[r2SCAN+rVV10] an antiparallel bilayer of Bi2SeTe2 in AbCaB BaCbA stacking, sites lettered from the bottom, anions in capitals (remark: not checked against measurements): energy relative to AbCaB CbAcB stacking = 117.52 meV per unit cell, spacing of the atomic planes bounding the van der Waals gap = 4.035 Å